Simulation summary

1. Ru(cyclo[CCHCHCHCHCH])(chd) adsorbed on Ru(0001) precovered with 3.8 CO per nm², 1.59 nm² cell, chd: 1,3-cyclohexadiene: rev-vdW-DF2 shortest Ru-Ru bond length at the adsorbate/surface interface 2.49 Å, smallest bond length between C of the adsorbate and Ru of the surface 2.15 Å, length of the longest Ru-C bond within the adsorbed species 2.25 Å, length of the longest C-C bond within the adsorbed species 1.54 Å